DFT results

crystal & space group & case & theory & remark & result \\
\hline
C54 TiSi2(001) with one surface Si vacancy per cell & - & 157 Å² surface cell, with a the shortest axis and c the longest & LAK + Boltzmann transport & the same calculation in r2SCAN missed its lab check on pure metals; the bare face reconstructs in this cell; includes a change of the whole surface's reconstruction & surface diffuseness 1 − p (0 = fully specular) 0.472; direction-averaged (ρ − ρ$_{bulk}$)·d per surface of a thick film 7.73 μΩ cm nm; resistivity increase due to surface scattering times film thickness, per surface, for thick films carrying current along [100] 8.09 μΩ cm nm; resistivity increase due to surface scattering times film thickness, per surface, for thick films carrying current along [010] 7.37 μΩ cm nm; σ$_{d}$ (diffuse scattering, per defect) 32.0 Å²; defect contribution to resistivity times film thickness, relative to the clean surface and normalized to 1 defect/nm² 5.24 μΩ cm nm \\
(110)-oriented Mo with a (2×1) superstructure of O in threefold hollows (one O per two surface Mo atoms) & - & reaction H2 → H* + H* (on the surface's metal atoms), 1.12 nm² periodic slab model & r²SCAN+rVV10 & not checked against measurements & reaction energy from the separated reactants to the adsorbed products -0.94 eV \\
amorphous In-Ga-Zn oxide (In:Ga:Zn = 1:3:2) & - & O atom (bonded to 1 In, 1 Ga and 1 Zn at 1.83 to 2.19 Å), defect-free, quenched sample 4 & r²SCAN with semicore states & such values missed their lab check; a learned potential made the glass & C_Q(¹⁷O) 4.52 MHz \\
amorphous InGaZnO4 (cooled at 270 K/ps) & - & O atom (neighbours Ga at 1.91 Å (which has 5 O), Ga at 1.91 Å (5 O), In at 2.20 Å (5 O); 3.59 Å from the defect) at an O vacancy holding one H (charge -1; as H on metal; the missing O was bonded to 2 In and 1 Ga; nearest metals Zn at 1.5 Å, In at 1.9 Å, Zn at 2.1 Å, Zn at 2.6 Å and Ga at 3.0 Å) & HSE06 on r²SCAN geometries & such values missed their lab check; a learned potential made the glass; metals trap two of the electrons, and in HSE06 such forms are almost never as stable as charge +1; includes a lasting rearrangement of the glass & C_Q(¹⁷O) 3.36 MHz; asymmetry parameter of the nuclear quadrupole interaction 0.70 \\
MoP & P$\bar{6}$m2 & Cu impurity, element-rich limits at μ$_{i}$ = μ$_{i}$(pure element) or where a vacancy formation energy reaches zero, other compounds neglected & r2SCAN meta-GGA & this method missed its lab check; this route is in doubt & activation energy for Mo-vacancy-mediated diffusion at equilibrium under Mo-rich conditions, referenced to the most stable site 7.13 eV; P-rich equilibrium activation enthalpy of diffusion via V_Mo, with its most stable site as the zero of energy 4.57 eV \\
a Ge dangling bond (backed by three Ge) near the interface of HfO2 on Ge(001) & - & 0.7 Å into the Ge from interface 2, the lower (001) face of Ge against HfO2, total charge 0, reaction: Ge• + H2 → Ge-H + H & r2SCAN meta-GGA & one path at one site in one model; the released atom ends up bonded, not free; an end point may not be fully relaxed; not checked against measurements & E$_{IS}$ − E(DB⁰) − E(H$_{2}$, gas) 0.44 eV; asymptotic reaction energy (separated reactants to separated products) 1.53 eV \\
the gas-phase reaction Zr(NEtMe)4 + NH3 → Zr(NH2)(NEtMe)3 + HNEtMe & - & - & ωB97M-V//PBE0-D3(BJ) & not checked against measurements; the barrier from the reactants' complex may be much higher & enthalpy of activation, ΔH‡, at T = 298 K for a single step, with separated reactants as the zero of enthalpy 14.0 kJ mol⁻¹; activation Gibbs energy ΔG‡ at 298 K and 1 bar for a single step, with separated reactants as the zero of energy 64 kJ mol⁻¹; activation Gibbs energy ΔG‡ at 500 K and 1 bar for a single step, with separated reactants as the zero of energy 98 kJ mol⁻¹; activation Gibbs energy ΔG‡ at 700 K and 1 bar for a single step, with separated reactants as the zero of energy 130 kJ mol⁻¹ \\
gaseous ReCl3⁻ & - & sextet, anion of: rhenium trichloride & B2GP-PLYP-D3(BJ)//ωB97X-D3(BJ) & a ground state's spin is unsure; the ion may have a lower form & electronic energy gap (quartet minus sextet) 0.05 eV \\
gas-phase dissociation Si(OH)2(OEt)2 → Si(OH)2(OEt) + OEt & - & - & PBE0-D3(BJ)//ωB97X-D3(BJ) & not checked against measurements; a structure keeps a stray imaginary mode & bond dissociation energy (BDE) at 0 K 4.98 eV \\
regular Si-Si bond with added 2 F near the interface of SiO2 on Si(001) (model 2) & - & Si side of interface 1, d = 1.9 Å & r2SCAN meta-GGA & one site in one model; shallow levels aren't counted & stable charge state throughout the Si band gap 0.00 e \\
CH$_{3}$CH$_{2}$CHC/γ-TiAl(110) (Al-terminated) & - & - & optB88-vdW//rev-vdW-DF2 & the same calculation in rev-vdW-DF2 missed its lab check & formation energy relative to CH$_{4}$(g) and H$_{2}$(g) 3.04 eV \\
gas-phase dissociation SiH(NsBu2) → Si(NsBu2) + H & - & - & B2GP-PLYP-D3(BJ)//ωB97X-D3(BJ) & not checked against measurements & bond dissociation energy (BDE) at 0 K 3.17 eV \\
clean (100) surface of MgO & - & Cl atom (bonded to Si, and to Mg of the surface; Cl-Si 2.13 Å, Cl-surface Mg 2.74 Å) of intact adsorbed Si2Cl6, areal coverage of 0.71 per square nanometer & r²SCAN+rVV10 & a bond of the surface opens & height along the surface normal, measured from the adsorbate-free slab's topmost heavy atom 2.8 Å \\
interstitial O in amorphous In-Ga-Zn oxide (In:Ga:Zn = 5:1:3) & - & at a site where it rests at charge 0 as a peroxide ion, with O bonded to In at 2.17 Å, In at 2.21 Å, and O bonded to Zn at 2.00 Å, Zn at 2.07 Å, Zn at 2.19 Å & DD-PBE0 & a learned potential made the glass; not checked against measurements, and a related check on crystals missed; one site in one model & (2-/0) level's depth below the conduction band minimum 1.24 eV; (2-/0) level relative to the valence band maximum 1.60 eV \\
CW & P$\bar{6}$m2 & isolated 0.44 nm thick (11$\bar{2}$0) slab, 3 monolayers & r2SCAN meta-GGA & this method missed its lab check on elements' work functions; magnetic here, unlike the bulk, perhaps spuriously & WF 4.75 eV \\
Au$_{3}$Cd & Pm$\bar{3}$m & r²SCAN geometry & r²SCAN + Boltzmann transport with a constant relaxation time & this method missed its lab check on Hall coefficients for a constant mean free path & low-field ordinary Hall constant at 295 K (positive if hole-like) -0.363 ×10⁻¹⁰ m³/C \\